Calculated properties

## InGaZnO4 (amorphous, quench rate = 270 K/ps), O atom (bonded to 1 In, 1 Ga and 1 Zn at 1.80 to 2.25 Å), defect-free, quenched sample 4
r2SCAN results
remark: such values missed their lab check; a learned potential made the glass; the sign means little, as η is near 1
C_Q(¹⁷O): 4.27 MHz
η (EFG): 0.96